First-principles data

| Crystal | Method | Remark | Result |
|---|---|---|---|
| hexagonal Re (0001) contact on rhombohedral B₆P (10-11) | r²SCAN+rVV10 with HSE06 band edges | this method failed a lab check: a barrier's change between two metals on one substrate | Schottky barrier to the conduction band 1.46 eV; Schottky barrier to the valence band 1.75 eV |
| In0.25Ga0.75As0.625P0.375/GaAs on GaAs(001) | HSE06 + spin-orbit coupling | - | CBO (second layer − the first layer) 0.028 eV; VBO (first layer − the second layer) -0.104 eV; theoretical bandgap of the first layer 1.380 eV; theoretical bandgap of the second layer 1.304 eV |